Simulation summary

cubic InP [F-43m], palladium interstitial (Pd(i)); r2SCAN+rVV10; dNN(Pd–P) at q = +1: 2.40 Å